compound  system  functional  remark  reaction energy ΔE for taking up the ligand [eV]
HfF4(-111)  reaction Hf(C2H5)2* + F* + C2H6(g) → Hf(C2H5)3* + HF(g) at a top Hf atom (originally bonded to 6 F), 1.78 nm² cell  HSE06-D3(BJ)//r2SCAN+rVV10  not checked against measurements  3.04
ScF3(100) at its sixfold site  reaction Sc* + F* + Si(CH3)3(OCH3)(g) → Sc(OCH3)* + SiF(CH3)3(g) at a top Sc atom (originally bonded to 6 F), 1.62 nm² cell  r2SCAN+rVV10  not checked against measurements  -0.23
fluorinated monoclinic ZrO2(-111), with 18.0 F per nm²  reaction Zr(acnac)* + F* + Hacnac(g) → Zr(acnac)2* + HF(g) (acnac = 4-iminopent-2-en-2-olate) at a top Zr atom (originally bonded to 6 F; already out on the surface, 6.4 Å from its lattice site), in a rebuilt form of the surface, 1.33 nm² cell  HSE06-D3(BJ)//r2SCAN+rVV10  not checked against measurements; includes a rearrangement of the surface; the surface has many rebuilt forms, and lower ones may exist; the surface is metastable, as it has a lower form  -0.68
sixfold-coordinated site on GaF<sub>3</sub>(01-12)  reaction Ga* + F* + HCOOH(g) → Ga(HCOO)* + HF(g) at a top Ga atom (originally bonded to 6 F), 2.01 nm² cell  rev-vdW-DF2//r2SCAN+rVV10  not checked against measurements; a state may be metastable  -0.96